Simulation summary

TiWMoAl9 (No. 42), neutral Al-site vacancy (V_Al) (next to 8 Al, 2 Mo and 2 Ti), 36-atom cell, from the pure elements by r2SCAN+SOC (remark: doubtful: it includes the strain energy of another functional's geometry) → formation energy 1.4 eV
AgCu2AsSe3S (No. 8) by MACE-MPA-0 (machine-learned potential) → volume 23 Å³/atom
TaNb2Al (No. 123), (110) surface, 7.2 Å film by HSE06 → work function 4.8 eV
Y5SnSe4 (No. 87), (100) surface, 13.7 Å film by HSE06 → calculated band gap 0.0 eV
Ta4Rh (No. 87), (110) surface, 15.1 Å film by HSE06 → density of states within about 0.2 eV of the Fermi level 0.746 states/eV per atom
Ga4Al3N7 (No. 8), Mn-on-Al substitution (Mn_Al) (site 2 of 3), 16.7% Mn by r2SCAN+rVV10 → net spin moment of the cell 4 μB, largest spin moment on one atom 3.314 μB
RaCa2As2 (No. 164), (11-20) surface, 9.7 Å film by HSE06 → calculated band gap 1.6 eV
YNiSiN (No. 129) by r²SCAN → lattice constant a 3.634 Å, lattice constant c 8.198 Å, density 5.818 g/cm³, mean distance to the nearest neighbour 2.012 Å, shortest distance between two atoms 1.757 Å
LaTi2Zn9 (No. 12), neutral Zn-site vacancy (V_Zn) (6-fold site), 36-atom cell by HISS → density of states within about 0.4 eV of the Fermi level 0.298 states/eV per atom, spin polarisation near the Fermi level 0.28 %, net spin moment of the cell 11.86 μB, largest spin moment on one atom 1.484 μB
Cs2TlVF6, (110) film, about 13 Å thick, with H for the outermost F by HSE06 → magnetic moment 0.2 μB/atom
Ca2MgAsSb (Cmc21) by HSE06 → calculated smallest direct gap 1.789 eV
Y4Rh3Pt (No. 123) by r2SCAN+SOC → density of states within about 0.4 eV of the Fermi level 0.467 states/eV per atom